At the r²SCAN level, Sc₄O (Cmce) (remark: the magnetic order is undecided) shows a magnetic moment of 0.50 μB per atom.
At the r²SCAN+rVV10 level, Mo₂O₅ (P2₁/c) shows a magnetic moment of 0.00 μB per atom.
According to r²SCAN, ScTa₂Mo₂Co₁₀Zn₅ (I4/mmm) (remark: the magnetic order is undecided) has a magnetic moment of 0.07 μB per atom.
According to r²SCAN, YZnGaO₄ (Pnma) has a magnetic moment of 0.00 μB per atom.
At the r²SCAN+rVV10 level, CuMgCrTe3 (P3m1) (remark: the magnetic order is undecided) shows a magnetic moment of 0.51 μB per atom.
According to r²SCAN+U, Cu₂MnTiO₆ (P1) has a magnetic moment of 0.00 μB per atom.
At the r²SCAN+rVV10 level, NiCo3S4 (Cm) shows a magnetic moment of 0.00 μB per atom.
According to r²SCAN+U+rVV10, MnInAsO₅ (P4/nmm) has a magnetic moment of 0.00 μB per atom.
According to r²SCAN, SrRu₂Si (P2₁/m) has a magnetic moment of 0.00 μB per atom.
At the r²SCAN level, K₂MgGeTe₄ (I-42m) shows a magnetic moment of 0.00 μB per atom.
According to r²SCAN, Mn2PtAl (Pnma) has a magnetic moment of 0.04 μB per atom.
At the r²SCAN+rVV10 level, ZnAl₂SnO₅ (P-3) shows a magnetic moment of 0.00 μB per atom.
At the r²SCAN level, NaCoAs (P4/nmm) (remark: the magnetic order is undecided) shows a magnetic moment of 0.00 μB per atom.
At the r²SCAN+rVV10 level, SnNbSe4 (P3m1) (remark: the magnetic order is undecided) shows a magnetic moment of 0.15 μB per atom.
According to r²SCAN, Ca₄SiO₂ (Amm2) has a magnetic moment of 0.00 μB per atom.
At the r²SCAN+rVV10 level, Y3NTe3 (Imm2) shows a magnetic moment of 0.00 μB per atom.